When cleavage of the AlH(AsH3)–H bond in gas-phase AlH2(AsH3) is calculated with r2SCAN-D4//ωB97X-D3(BJ) (remark: not checked against measurements), the dissociation energy at 0 K is 2.57 eV.
We ran PBE0-D3(BJ)//ωB97X-D3(BJ) on MoCl(CO)(g) dissociating to MoCl(g) and CO(g) (remark: not checked against measurements) and found that its dissociation energy at 0 K is 1.57 eV.
When the gas-phase dissociation AcOnBu → CH3CH2CH2CHOC(O)CH3 + H (parent molecule: butyl acetate) is calculated with B2GP-PLYP-D3(BJ)//ωB97X-D3(BJ) (remark: not checked against measurements), the dissociation energy at 0 K is 4.06 eV.
We ran PBE0-D3(BJ)//ωB97X-D3(BJ) on the gas-phase dissociation MgCl(OMe) → MgCl + OCH3 (remark: not checked against measurements) and found that its dissociation energy at 0 K is 3.74 eV.
When cleavage of the RuBr(CO)–Br bond in gas-phase RuBr2(CO) is calculated with B2GP-PLYP-D3(BJ)//ωB97X-D3(BJ) (remark: not checked against measurements; a ground state's spin is unsure), the dissociation energy at 0 K is 2.91 eV.
When the gas-phase dissociation InMe(OSiH3) → In(OSiH3) + CH3 is calculated with ωB97M-V//ωB97X-D3(BJ) (remark: not checked against measurements), the dissociation energy at 0 K is 0.55 eV.
We ran r2SCAN-D4//ωB97X-D3(BJ) on the gas-phase dissociation RhCp(CO)(PF3) → RhCp(PF3) + CO (remark: not checked against measurements; a ground state's spin is unsure) and found that its dissociation energy at 0 K is 2.73 eV.
When cleavage of the WClBr2–Br bond in gas-phase WClBr3 is calculated with B2GP-PLYP-D3(BJ)//ωB97X-D3(BJ) (remark: not checked against measurements), the dissociation energy at 0 K is 3.43 eV.